Simulation summary

According to r²SCAN, a Zn atom (bonded to 4 O; 2.37 Å from the defect) at interstitial H (charge +1; as a hydroxyl; nearest metals Zn at 2.3 Å, Zn at 2.4 Å, Ga at 2.5 Å, Zn at 2.6 Å and Ga at 2.7 Å) in amorphous In-Ga-Zn-O (In:Ga:Zn = 1:3:6) (remark: not checked against measurements; a learned potential made the glass; without the cell's charged background, about 0.2 eV higher per unit of positive charge; with the core hole its sign may differ) has an initial-state Zn 1s binding-energy shift (relative to its element's mean in the defect-free film) of 0.17 eV and an initial-state Zn 1s binding-energy shift (relative to the same atom without the defect) of 0.11 eV.
According to r²SCAN, a Zn atom (neighbours O at 1.96, 2.05, 2.12 and 2.30 Å; H at 1.74 Å; nearest metal Zn at 2.82 Å; 1.74 Å from the defect) at an O vacancy holding one H (charge +1; as H on metal; the missing O was bonded to 2 In and 1 Zn; nearest metals Zn at 1.9 Å, In at 2.2 Å, In at 2.5 Å, Zn at 3.2 Å and In at 3.2 Å) in indium zinc oxide (amorphous, 5 In per 1 Zn) (remark: not checked against measurements; a learned potential made the glass; without the cell's charged background, about 0.2 eV higher per unit of positive charge; with the core hole its sign may differ) has an initial-state Zn 1s binding-energy shift (relative to its element's mean in the defect-free film) of 0.69 eV and an initial-state Zn 1s binding-energy shift (relative to the same atom without the defect) of 0.85 eV.